Formula  Space group  Case  Theory  Result  experiment
Sc₅SbSe₄  No. 12  -  r2SCAN  shear modulus 45 GPa; modulus of elasticity 114 GPa  -
Li₂Tl₂GeTe₄  No. 42  -  r²SCAN+rVV10  calculated band gap 0.8 eV  -
BaZrN₂  No. 129  start: r²SCAN, carriers: electrons  G0W0 from r²SCAN, with spin-orbit coupling where it matters, averaged at 300 K, over all directions  average electron effective mass (G0W0) 0.34 m₀  -
hexagonal perovskite Ba₅Ta₄O₁₅  -  -  r²SCAN+rVV10  ΔE_f -3.4 eV/atom  -
SrCu₃As₂  No. 12  -  r2SCAN  plasma energy ħω_p (r2SCAN) 3.23 eV; r2SCAN resistivity of a square wire of width 8 nm at 300 K 37.4 μΩ-cm; phonon contribution to the resistivity at 77 K (Ziman formula, r2SCAN meta-GGA) 9.28 μΩ-cm; τ_Drude (300 K, r2SCAN) 10.2 fs; r2SCAN phonon-limited TCR at 300 K 0.347 % per K; ρ_max/ρ_min over crystal directions in r2SCAN 4.00  -
Nd3S4  I-43d  -  r²SCAN, quasi-harmonic to first order  mean linear thermal expansion coefficient at 300 K from r2SCAN 21.3 ×10⁻⁶ K⁻¹; r2SCAN-calculated mean Grüneisen constant at 300 K 2.996; (∂P/∂T)_V at 300 K (r2SCAN) 5.23 MPa/K  linear thermal expansion coefficient = 14.5 10⁻⁶/K
Ca₂NiPd₂  No. 71  -  r2SCAN  λ⟨ω²⟩ 29 meV²; ω_log (r2SCAN) 13.1 meV  -
Sr(SH)I  P63mc  -  HSE06+D3  total magnetic moment per atom 0.0 μ_B/atom  -
CaV₅O₇  No. 4  -  r²SCAN+U  calculated density 5.00 g/cc; decomposition energy ΔE_d (compound minus competing phases) 17 meV/atom  -
ordered Mg₀.₂₅Zn₀.₇₅Se  No. 215  -  HSE06  ΔE_f -1.0 eV/atom  -
PtTeCl₂  No. 2  -  HSE06  calculated smallest direct band-gap energy E_g,dir 1.90 eV  -
RuSe2  Pa-3  -  r2SCAN  total magnetic moment per atom 0.0 μ_B/atom  -
Y2MnFeO6  P21/c  (11-3) surface  r2SCAN  surface energy γ 1.3 J/m2  -
Cs₂SiSe₃  No. 12  -  Boltzmann equation in r²SCAN+rVV10  off-diagonal share of the lattice thermal conductivity at 300 K from r2SCAN Boltzmann transport 24.74 %; r2SCAN Boltzmann-transport lattice thermal conductivity anisotropy (highest/lowest direction) at 300 K 2.20; lattice thermal conductivity along the least conductive direction at 300 K (BTE, r2SCAN) 0.30 W/m-K; mean relative phonon linewidth at 300 K (BTE, r2SCAN) 6.30 %; directionally averaged lattice thermal conductivity κ_L at 300 K from the r2SCAN phonon BTE 0.46 W/m-K  -
lithium hexafluoroarsenate(V)  No. 148  -  r²SCAN+rVV10  ΔE_f -2.6 eV/atom  -
TiSn3O8  Immm  -  HSE06  volume per atom 12 A^3/atom  -